| formula | symmetry | system | method | remark | result |
|---|---|---|---|---|---|
| reaction NiCp2* + O* → Ni(Cp)* + cyclo[CH(O)CHCHCHCH]* on Ni(111) | - | - | harmonic transition-state theory on r2SCAN+rVV10//rev-vdW-DF2 | the same calculation in rev-vdW-DF2 missed its lab check on barriers; the program warned about an electronic state; the path may rise further; a lower path, on which other bonds change too, may exist; only an estimate, as no saddle converged | log10 of the forward rate constant in s⁻¹ at 200 °C, per site at unit coverages 9.2; log10 of the forward rate constant in s⁻¹ at 300 °C, per site at unit coverages 9.7; log10 of the forward rate constant in s⁻¹ at 400 °C, per site at unit coverages 10.1; log10 of the backward rate constant in site⁻¹ s⁻¹ at 300 °C and unit coverages 4.9 |
| product complex of the gas-phase protolysis TaCp(CO)4 + HI → TaI(CO)4 + CpH | - | S = 0 | r2SCAN-D4//ωB97X-D3(BJ) | not checked against measurements | ΔH(298 K) relative to separated reactants 9.4 kJ/mol |
| gas-phase ligand exchange between RuF5 and SiH(CH3)3 to form RuHF4 and SiF(CH3)3 | - | - | ωB97X-D3(BJ) | - | entropy change of the reaction at 298 K and 1 bar 3.2 J/(mol K); ZPE contribution to the enthalpy of reaction -1.0 kJ/mol |
| gaseous InCl2(NC4H8) | - | name: dichloro(pyrrolidino)indium | G0W0@ωB97X-D3(BJ)//ωB97X-D3(BJ) | not checked against measurements | IE of occupied level 8, numbered from the top with degenerate levels merged 12.6 eV; IE of occupied level 9, numbered from the top with degenerate levels merged 12.7 eV; IE of occupied level 10, numbered from the top with degenerate levels merged 13.5 eV; IE of occupied level 11, numbered from the top with degenerate levels merged 14.1 eV; IE of occupied level 12, numbered from the top with degenerate levels merged 14.7 eV; IE of occupied level 13, numbered from the top with degenerate levels merged 15.2 eV |
| α-cristobalite SiO2(101) with 4.9 single silanols per nm² | - | reaction Y-O-H* + InMe3 → Y-O-InMe2* + CH4 (next cycle's ligand exchange; following O-H* + YCp3 → O-Y(C5H5)2* + CpH and then O-Y(C5H5)2* + H2O → O-Y(C5H5)(OH)* + CpH and then O-Y(C5H5)(OH)* + H2O → O-Y(OH)2* + CpH; the grafted Y is bonded to three O and one OH of the surface), 1.63 nm² cell | transition-state theory on RPBE//r2SCAN+rVV10 | r2SCAN+rVV10 missed its lab check on barriers; a surface group had already gained or lost an atom, unlike in the equation; the reference surface relaxed to a lower form; the starting fragment isn't quite the equation's | log10 of the reaction rate per free site (s⁻¹) from the gas phase at 1 Torr and 100 °C -14.1; log10 of the reaction rate per free site (s⁻¹) from the gas phase at 1 Torr and 200 °C -11.2; log10 of the reaction rate per free site (s⁻¹) from the gas phase at 1 Torr and 300 °C -9.4; log10 of the reaction rate per free site (s⁻¹) from the gas phase at 1 Torr and 400 °C -8.0 |
| ZB AlN containing 16.7% beryllium and 16.7% silicon (cation basis) | - | cell and ions relaxed to zero stress, single Al32Be8Si8N48 SQS cell | HSE06 on r2SCAN+rVV10 geometries | not checked against measurements | ΔEv relative to wurtzite (anion alignment) -0.35 eV; CBO with respect to the wurtzite phase (anion-aligned, positive if higher than in wurtzite) -1.49 eV |
| SiO2 layer on Si0.5Ge0.5(001) strained to match silicon in-plane | - | Si dangling bond (backed by two Si and one Ge, a centre of the Pb family) near the interface, 0.9 Å into the Si0.5Ge0.5 from interface 1, total charge 0, reaction: Si• + NH3 → Si-NH2 + H | RPBE | one path at one site in one model; the bonds that change differ from those named; the released atom ends up bonded, not free; may include a change elsewhere in the stack; the products have a lower arrangement; not checked against measurements | reverse activation energy 0.44 eV |
| silicon (Si) | Fd-3m | Si-site Mn impurity at the Frank partial bounding an extrinsic stacking fault, Burgers vector 1/3⟨111⟩, line along ⟨110⟩, fault plane (111), core structure: 5/7 ring, with every atom fourfold, one defect per 15.4 Å of line | r2SCAN meta-GGA | this method missed its lab check | dislocation binding energy for a Fermi level 0.16 eV above the valence band maximum, positive if attractive 1.78 eV; dislocation binding energy for a Fermi level 0.42 eV above the valence band maximum, positive if attractive 1.85 eV |
| reaction ScCl3* + Si* → ScCl2* + SiCl* on Sc/Si-terminated ScSi(010) (axes c < a < b) | - | - | rev-vdW-DF2 | this method puts whole depositions too far uphill; a bond is so stretched that an adsorbate may be little more than its pieces | reaction energy for separately adsorbed reactants and products 1.80 eV |
| amorphous oxide with a metal composition of In:Ga:Zn = 10:1:1 | - | In atom (neighbours O at 2.09, 2.10, 2.18, 2.21, 2.26 and 2.51 Å; nearest metal Zn at 2.96 Å; 6.87 Å from the defect) at an O vacancy holding one H (charge 0; as H on metal; the missing O was bonded to 3 In and 1 Ga; nearest metals Ga at 1.8 Å, In at 2.3 Å, In at 2.5 Å, In at 2.8 Å and In at 3.5 Å) | HSE06 on r2SCAN geometries | a learned potential made the glass; it may ionize in a larger cell; this form is never the stable one in HSE06 | s-projected atomic spin population (PAW sphere) 0.006 electrons; p-projected spin density integrated over the atomic PAW sphere 0.004 electrons; local d spin magnetization in the PAW sphere 0.001 electrons |
| rutile GeO2 (P42/mnm) with Zr on 4.17% of the Ge sites (1.5×10²¹ cm⁻³) | - | periodic array of neutral dopants, at the undoped r2SCAN lattice, no spin-orbit coupling | TASK on r2SCAN geometries | not checked against measurements | number of free carriers per dopant atom in the host bands 0.00 |
| Al2O3/Al0.25Ga0.75N(0001) interface with a nearby aluminum vacancy | - | 4.1 Å into Al0.25Ga0.75N from interface 2, N-face Al0.25Ga0.75N (000-1) / Al2O3, 4-fold N coordination | r2SCAN meta-GGA | one site in one model; the same calculation in HSE06 missed its lab check | (0/-1) charge transition level above the VBM of Al0.25Ga0.75N 1.04 eV; (-1/-2) charge transition level above the VBM of Al0.25Ga0.75N 1.51 eV; (-2/-3) charge transition level above the VBM of Al0.25Ga0.75N 1.94 eV |
| monoclinic hafnium oxide | - | Hf-site Ti paired with a Li interstitial defect, charge 0, spin 1/2, about C1 symmetry, nucleus: Hf with 7 O at 2.06 to 2.26 Å, 3.39 Å from the atom with the most spin | PBEsol on HSE06 geometries | - | net spin within the atom's Voronoi cell 0.007 electrons |
| am-Ga2O3 | - | O atom (bonded to 3 Ga; to 2 Ga without the defect; 2.69 Å from the defect) at an O vacancy holding two H (charge 0; as two H on metals; the missing O was bonded to 3 Ga; nearest metals Ga at 1.7 Å, Ga at 2.1 Å, Ga at 2.9 Å, Ga at 3.2 Å and Ga at 3.5 Å) | LAK on r2SCAN geometries | such values missed their lab check; a learned potential made the glass | ¹⁷O QCC (C_Q) 4.18 MHz |
| germanium (Ge) | - | Si-vacancy complex, overall spin moment 0 μB when the defect charge is 0, 1 μB when it is -1, metastable arrangement when it is -1 | DD-r2SCAN | the spin is unsure; the pair isn't bound at some charges; depends on the cell's size; such values missed their lab check | lattice relaxation energy in charge state 0, starting from the relaxed structure of charge state -1 0.03 eV; SHR in charge state 0, from the geometry of charge state -1 3.0; effective phonon energy at charge 0, 0/-1 configuration coordinate 9 meV; lattice relaxation energy in charge state -1, starting from the relaxed structure of charge state 0 0.01 eV; SHR in charge state -1, from the geometry of charge state 0 0.83; effective phonon energy at charge -1, 0/-1 configuration coordinate 10 meV |
| bare (110) facet of GaP | - | etch step COF2(g) → COF (on 1 P) + F (on 1 Ga) (COF2 breaking its C-F bond), cell area 1.25 nm² | rev-vdW-DF2//r2SCAN+rVV10 | not checked against measurements | reaction energy referenced to the separated reactants -1.19 eV |
| the reaction Ru(PF3)5* → Ru(PF3)4* + PF3* on Ru(0001) precovered with 5.0 O per nm² | - | 1.59 nm² cell | harmonic transition-state theory on rev-vdW-DF2 | this method missed its lab check on clean surfaces' barriers; the barrier may be too high, as the path starts above the reactants' lowest state; may be too fast, as any rise to the separated fragments isn't counted; further bonds break past the saddle | 200 °C forward rate constant, log10(k/s⁻¹) -3.9; 300 °C forward rate constant, log10(k/s⁻¹) -1.1; 400 °C forward rate constant, log10(k/s⁻¹) 0.9; log10 γ (reaction probability per gas-phase collision with the surface, no blocking by the layer, 300 °C) -13.7 |
| bare (110)-oriented Mo | - | band of the C-H stretch of CH bonded to two C and two Mo (the higher in wavenumber of 2 such; one mode per cell) at the reacting site after the step aniline → NHPh* + H* (aniline dissociates at a bond to H), simulation cell of 1.1 nm² | GGA-PBEsol | such values missed their lab check in r2SCAN+rVV10; the product may have lower forms | ν̃_harm 3048 cm⁻¹ |
| reactant-side complex (gas-phase oxidative addition, NiCl2 + CH3CH2I → Ni(C2H5)Cl2I) | - | multiplicity = 3 | ωB97X-D3(BJ) | - | d(C–I) for the bond broken by the reaction 2.13 Å; C–I Mayer BO (bond cleaved in the reaction) 1.00; r(Ni–C) for the bond made in the reaction 3.68 Å; Ni-C Mayer bond order (bond formed by the reaction) 0.00; r(Ni–I) for the bond made in the reaction 2.60 Å; Ni-I Mayer bond order (bond formed by the reaction) 0.57 |
| Ir(111) with a quarter monolayer of O adsorbed at fcc hollows in a (2×2) pattern | - | Si atom (bonded to F and 3 C) of intact adsorbed SiMe3F, coverage = 0.98/nm2 | r2SCAN ΔSCF on r2SCAN+rVV10 geometries | not checked against measurements; the hole is probably overscreened in this small cell | core-level Si 2p3/2 binding-energy shift (relative to Si bonded to F and 3 C in gaseous SiMe3F, after adding the adsorbate-free surface's work function) -0.28 eV; final-state (screening) part of the Si 2p3/2 shift (relative to Si bonded to F and 3 C in gaseous SiMe3F, after adding the adsorbate-free surface's work function) -1.47 eV |
| (10-10) face of β-Si3N4, initially adsorbate-free, following HBr uptake of 4.5 molecules/nm² | - | reaction HBr(g) → HBr(surface, split or whole), cell area 1.32 nm² | RPBE//r2SCAN+rVV10 | not checked against measurements; a rebuilt layer, which a real surface needn't reach | mean reaction energy between zero coverage and this coverage -2.97 eV; coverage-averaged reaction energy, 3.0 nm⁻² → this coverage -1.80 eV |
| adsorbed CHCHC on Si-terminated Mo5Si3(110) | - | - | rev-vdW-DF2 | this method missed its lab check | E_f (vs. CH4(g), H2(g)) 3.61 eV |
| HfCp(NMe2)3 adsorbed on bare GaAs(110) | - | coverage 0.74 per nm², intact | r2SCAN+rVV10 | - | shortest bond from adsorbate N to surface Ga 2.05 Å; largest Hf-N bond length change, adsorbed minus free molecule 0.248 Å; largest Hf-C bond length change, adsorbed minus free molecule -0.046 Å; largest C-N bond length change, adsorbed minus free molecule 0.033 Å |
| tantalum nitride (TaN) | P-62m | Co diffusion via vacancies, Ta sublattice, paired with V_Ta, rich limits at the elemental references or the onset of spontaneous vacancy formation, other compounds not considered | r2SCAN meta-GGA | this method missed its lab check; may not be converged with the cell's size; a lower path may be missing; diffusion in real samples may be far faster | diffusion activation energy at the equilibrium vacancy concentration under Ta-rich conditions 6.56 eV; diffusion activation energy at the equilibrium vacancy concentration under N-rich conditions 3.86 eV |
| wurtzite AlN | P63mc | S on N's site next to Si on Al's site, charge +1, spin 1/2, about Cs symmetry, nucleus: Al with 4 N at 1.88 to 1.94 Å, 2.65 Å from the atom with the most spin, mean of 2 alike | DD-PBE0 on HSE06 geometries | - | ²⁷Al quadrupolar coupling constant 3.54 MHz; net spin within the atom's Voronoi cell 0.077 electrons |
| BH2 adsorbed at Rh(111) with 2.5 nm⁻² of pre-adsorbed Me-amd | - | 1.57 nm² cell, Me-amd: N,N'-dimethylacetamidinate | optB88-vdW//rev-vdW-DF2 | the same calculation in rev-vdW-DF2 missed its lab check on clean surfaces | E_f (vs. BH3(g), H2(g)) -2.15 eV |
| initially clean rutile GeO2(110) with 5.6 adsorbed HF molecules per nm² | - | removal of one surface atom as H2O(g), cell area 1.07 nm² | HSE06//r2SCAN+rVV10 | not checked against measurements; an upper bound; sensitive to the slab's thickness | E_rem, lowest value among the sites found, any ligands sourced from the surface 3.24 eV |
| SnF4(001) | - | reaction Sn(C2H5)* + F* + C2H6(g) → Sn(C2H5)2* + HF(g) at a top Sn atom (originally bonded to 6 F), cell area 1.65 nm² | r2SCAN+rVV10 | not checked against measurements; a state may be metastable | ligand-uptake reaction energy 1.91 eV |
| amorphous InZnO_x (In/Zn = 5/1) | - | In atom (bonded to 6 O at 2.10 to 2.42 Å), pristine, quenched model 3 | HSE06 on r2SCAN geometries | such values missed their lab check, which had only other elements; a learned potential made the glass; the sign means little, as η is near 1 | quadrupole coupling constant C_Q of ¹¹⁵In 114 MHz |
| perovskite (BaZrO3)_8 cell with Ga occupying 1 and Nb occupying 1 of the Zr positions | - | lowest-energy ordering found, zero-stress cell, space group C2/m, pseudocubic lattice parameters a ≤ b ≤ c, single domain at 0 K under fixed strain | GGA-PBEsol | not checked against measurements | ΔD/(ε0 ΔE) along c between E = ±1 MV/cm 76.5; c-axis induced polarization at E = 1 MV/cm 6.69 μC cm⁻²; dielectric energy density at an applied field of 1 MV/cm in the c direction 2.91 J/cm³ |
| 4H-silicon carbide | P63mc | Si-site As paired with Si-site Mg, 4H polytype, charge +1, spin 1, on the hexagonal site of Si and the quasi-cubic site of Si, about Cs symmetry, nucleus: C with 3 Si at 1.85 to 1.86 Å and 1 Mg at 2.13 Å, with the most spin | HSE06 hybrid DFT | - | A_iso(¹³C) 20.9 MHz; dipolar ¹³C hyperfine coupling constant T (A∥ = a_iso + 2T) 24.0 MHz; net spin within the atom's Voronoi cell 0.510 electrons; s-projected spin magnetization within the atom's PAW sphere 0.015 electrons; p-projected spin magnetization within the atom's PAW sphere 0.274 electrons |
| Ti(N(CH3)2)2Cl2 adsorbed on Al-terminated Al3Ti(110) precovered with 8.6 C per nm² | - | A = 1.4 nm² | rev-vdW-DF2 | this method missed its lab check on clean surfaces; the surface itself rearranges; the layer rearranges into a lower form than its reference; it may split as it lands; the layer has a lower arrangement that the search missed; may include a further rebuilding of the surface | adsorption energy ΔE_ads (exothermic negative) -3.55 eV; adsorption energy difference from the bare surface (positive if weaker) -1.38 eV |